{"compound": "PbTi3O7", "space_group": "P21/m", "method": "HSE", "ΔHf [eV atom⁻¹]": -2.79}
{"compound": "Mg2VCO2", "space_group": "No. 139", "method": "r²SCAN", "photon-energy span of the hyperbolic band [eV]": 0.46, "C* (CIE L*C*h)": 2, "L*": 57, "a*": 0.00, "CIE b*": 2, "smallest principal plasma frequency ħω_p [eV]": 0.01}
{"compound": "HgTaSe2", "space_group": "No. 187", "method": "r²SCAN+rVV10", "bulk modulus K [GPa]": 38}
{"compound": "LuCuO3", "space_group": "No. 62", "method": "r²SCAN+U", "ΔHf [eV atom⁻¹]": -2.25}
{"compound": "Y3Pd7Au2", "space_group": "No. 65", "method": "r²SCAN", "mass per unit volume [g/cm^3]": 11.08, "formation energy with respect to competing phases [meV per atom]": 9, "cohesive energy Ec [eV atom⁻¹]": 4.88, "total DOS at the Fermi energy [per eV per atom]": 0.14}
{"compound": "CoAsTe", "space_group": "Pmn21", "method": "r²SCAN+rVV10", "net magnetization [μ_B/atom]": 0.00}
{"compound": "LuPt2Ga2", "space_group": "No. 164", "method": "r²SCAN", "mass per unit volume [g/cm^3]": 12.48, "formation energy with respect to competing phases [meV per atom]": 132, "cohesive energy Ec [eV atom⁻¹]": 5.19, "total DOS at the Fermi energy [per eV per atom]": 0.25}
{"compound": "Be2SiON2", "space_group": "I-4m2", "system": "temperature: 300, grain: 20", "method": "r²SCAN", "κL along c at room temperature (r2SCAN-BTE) [W m⁻¹ K⁻¹]": 107.96}